We ran PBE+D3 on zinc-blende aluminum arsenide (+1.6% uniaxial strain along [001], other dimensions held) and found that its lowest zone-centre optic mode frequency (negative when imaginary) is 344.4 cm⁻¹.